{"formula": "tetragonal ScIrIn5", "sg": "P4/mmm", "xc": "r²SCAN", "B_0 [GPa]": 87}
{"formula": "tetragonal CuHg2GaSe4", "sg": "I-42m", "xc": "r²SCAN+rVV10", "B_0 [GPa]": 61}
{"formula": "Hf3ZrBN3", "sg": "Pm-3m", "xc": "r²SCAN", "B_0 [GPa]": 246}
{"formula": "Gd3Te4", "sg": "C2/m", "xc": "r²SCAN", "B_0 [GPa]": 36}
{"formula": "monoclinic Nb3Te4S2", "sg": "C2/m", "xc": "r²SCAN+rVV10", "B_0 [GPa]": 36}
{"formula": "tetragonal Ba3SiO5", "sg": "I4/mcm", "xc": "r²SCAN+rVV10", "B_0 [GPa]": 88}
{"formula": "orthorhombic W2FeB2", "sg": "Immm", "xc": "r²SCAN", "B_0 [GPa]": 319}
{"formula": "orthorhombic CuIn3Sb2Te2", "sg": "Cmm2", "xc": "r²SCAN+rVV10", "B_0 [GPa]": 46}
{"formula": "orthorhombic MgIrGe", "sg": "Pnma", "xc": "r²SCAN", "B_0 [GPa]": 144}
{"formula": "orthorhombic Sc5GaTe4", "sg": "Cmcm", "xc": "r²SCAN+rVV10", "B_0 [GPa]": 67}
{"formula": "NiO(OH)", "sg": "Cm", "xc": "r²SCAN+U+rVV10", "B_0 [GPa]": 115}
{"formula": "monoclinic Y4Te3Se4", "sg": "C2/m", "xc": "r²SCAN+rVV10", "B_0 [GPa]": 51}
{"formula": "rock-salt SrPo", "xc": "r²SCAN", "B_0 [GPa]": 31}
{"formula": "triclinic Zn15CoV16O48", "sg": "P1", "xc": "r²SCAN+U", "B_0 [GPa]": 139}
{"formula": "Mg4Se3S", "sg": "Pmm2", "xc": "r²SCAN+rVV10", "B_0 [GPa]": 53}
{"formula": "hexagonal W5N6", "sg": "P6_3/mcm", "xc": "r²SCAN+rVV10", "B_0 [GPa]": 360}
{"formula": "zuktamrurite (FeP2)", "xc": "r²SCAN", "B_0 [GPa]": 188}
{"formula": "rhombohedral Mg8ZnIr7F48", "sg": "R-3", "xc": "r²SCAN", "B_0 [GPa]": 31}
{"formula": "orthorhombic CaYNi", "sg": "Cmcm", "xc": "r²SCAN", "B_0 [GPa]": 38}
{"formula": "orthorhombic Dy6Co2Sn", "sg": "Immm", "xc": "r²SCAN+rVV10", "B_0 [GPa]": 58}
{"formula": "monoclinic Ca3La4O9", "sg": "Cc", "xc": "r²SCAN", "B_0 [GPa]": 110}
{"formula": "monoclinic Al5As3S3", "sg": "Cm", "xc": "r²SCAN+rVV10", "B_0 [GPa]": 56}
{"formula": "NbSbO5", "sg": "C2/c", "xc": "r²SCAN", "B_0 [GPa]": 203}
{"formula": "columbite-type NiV2O6", "xc": "r²SCAN+U+rVV10", "B_0 [GPa]": 177}